Simulation summary

| Formula | Case | Method | Remark | Result |
|---|---|---|---|---|
| two-layer SnSe2 with antiparallel alignment and atomic planes ordered AbC AcB from bottom to top | under 1 GPa of vertical compressive stress, atomic planes lettered upward, capitals mark anions | DFT-LDA | not checked against measurements | distance from the top atomic plane of the lower layer to the bottom atomic plane of the upper layer 2.586 Å; electrostatic potential step Δφ across the slab (vacuum above minus below) 46.5 mV; interlayer shear phonon frequency with the layers treated as rigid 24.9 cm⁻¹; ω_LBM (rigid layers) 37.9 cm⁻¹; V_top − V_bottom (mean electrostatic potential at each layer's atoms) 54.0 mV |
| a parallel bilayer of MoS2 in AbA BcB stacking | at -2% biaxial strain, sites lettered from the bottom, anions in capitals | DFT-LDA | not checked against measurements | distance from the top atomic plane of the lower layer to the bottom atomic plane of the upper layer 2.931 Å; electrostatic potential step Δφ across the slab (vacuum above minus below) -74.2 mV; interlayer shear phonon frequency with the layers treated as rigid 25.1 cm⁻¹; ω_LBM (rigid layers) 36.5 cm⁻¹; ΔE_VB at K (two highest valence bands) 81 meV; V_top − V_bottom (mean electrostatic potential at each layer's atoms) -70.6 mV |
| a bilayer of α-In2Se3 (fourfold side up) on α-In2Se3 (fourfold side down) in AbBcA BaCcB stacking | at -1% biaxial strain, sites lettered from the bottom, anions in capitals | rev-vdW-DF2 | not checked against measurements; a layer's own planes slip at some shifts, so it may keep its form only by symmetry; sensitive to the choice of valence shells | distance from the top atomic plane of the lower layer to the bottom atomic plane of the upper layer 2.941 Å |